Calculated properties

At the r2SCAN level, hexagonal CrMoRu6 (P-6m2) (+3% uniaxial deformation along [11-20], cell otherwise fixed) shows a mean nearest-neighbor separation of 2.644 Å, a shortest Mo–X distance (X in the first shell) of 2.657 Å and a distance from Mo to its farthest first-shell neighbor of 2.789 Å. At the r2SCAN level, hexagonal Nb6FeSb2 (P-62m) (in the Nb6FeBi2 lattice) shows a mean nearest-neighbor separation of 2.723 Å and a mean distance d_avg of the 9 nearest atoms from the Sb site of 2.912 Å. At the r²SCAN+D3(BJ) level, TiTa2SnS8 (P2/m) (on the lattice of TiTa2VS8) shows a mean nearest-neighbor separation of 2.437 Å and a mean distance d_avg of the 6 nearest atoms from the Sn site of 2.510 Å. At the r2SCAN level, tetragonal TiTa7 (P4/mmm) (in the TiW7 lattice) shows a mean nearest-neighbor separation of 2.741 Å and a mean distance d_avg of the 8 nearest atoms from the Ta site of 2.743 Å. According to PBEsol, tetragonal BaEuCu2Se2F2 (P4mm) (+2% biaxial strain in (001), no Poisson relaxation) has a mean nearest-neighbor separation of 2.518 Å, a shortest F–X distance (X in the first shell) of 2.493 Å and a distance from F to its farthest first-shell neighbor of 2.931 Å. At the r2SCAN level, cubic Y4Ir7Pb6 (Im-3m) (in the Y4Ir7Ge6 lattice) shows a mean nearest-neighbor separation of 2.684 Å and a mean distance d_avg of the 5 nearest atoms from the Pb site of 2.626 Å. According to r2SCAN, rhombohedral TlIF6 (R-3m) (in the CsIF6 lattice) has a mean nearest-neighbor separation of 2.156 Å and a mean distance d_avg of the 12 nearest atoms from the Tl site of 3.288 Å. At the r²SCAN+rVV10 level, trigonal WZrSe3Te (P-3m1) (in the WMoSe3Te lattice) shows a mean nearest-neighbor separation of 2.610 Å and a mean distance d_avg of the 6 nearest atoms from the Zr site of 2.629 Å. According to r2SCAN, Hf6HgBi2 (P-62m) (on the lattice of Hf6ZnBi2) has a mean nearest-neighbor separation of 2.873 Å and a mean distance d_avg of the 6 nearest atoms from the Hg site of 2.730 Å. At the r2SCAN level, trigonal Ti6Y2N (P-3m1) (in the Ti6In2N lattice) shows a mean nearest-neighbor separation of 2.240 Å and a mean distance d_avg of the 12 nearest atoms from the Y site of 2.980 Å. At the r²SCAN+D3(BJ) level, hexagonal TaW3Se8 (P-6m2) (+2% uniaxial deformation along [11-20], cell otherwise fixed) shows a mean nearest-neighbor separation of 2.544 Å, a shortest W–X distance (X in the first shell) of 2.536 Å and a distance from W to its farthest first-shell neighbor of 2.550 Å. According to PBEsol, rhombohedral Mn3GaVSe8 (R3m) (+1% biaxial strain in (0001), no Poisson relaxation) (remark: doubtful) has a mean nearest-neighbor separation of 2.397 Å, a shortest Mn–X distance (X in the first shell) of 2.388 Å and a distance from Mn to its farthest first-shell neighbor of 2.875 Å. At the r2SCAN level, rhombohedral zinc metastannate (ZnSnO3) (R32) (in the ZnPbO3 lattice) shows a mean nearest-neighbor separation of 2.070 Å and a mean distance d_avg of the 6 nearest atoms from the Sn site of 2.121 Å. At the r2SCAN level, AgCuF6 (P312) (+1.2% shear strain between [1-100] and [0001]) shows a mean nearest-neighbor separation of 1.902 Å, a shortest Cu–X distance (X in the first shell) of 1.880 Å and a distance from Cu to its farthest first-shell neighbor of 1.885 Å. According to HSE06+D3, Sn2PtS3Se3 (P3m1) (+1% uniaxial strain along [1-100], other dimensions held) has a mean nearest-neighbor separation of 2.549 Å, a shortest Se–X distance (X in the first shell) of 2.483 Å and a distance from Se to its farthest first-shell neighbor of 2.676 Å. At the HSE06+D3 level, SrBi2O4 (C2/m) (-3% biaxial strain in the (100) plane, other dimensions held) shows a mean nearest-neighbor separation of 2.120 Å, a shortest Bi–X distance (X in the first shell) of 2.004 Å and a distance from Bi to its farthest first-shell neighbor of 2.225 Å.